First-principles data

Compound  Symmetry  Theory  Remark  Energy of mixing from PbS and PbTe in the Fm-3m structure [meV/atom]
ordered PbTe0.75S0.25  Pm-3m  rev-vdW-DF2  doubtful: the cell and its end members may not have kept one structure  58.86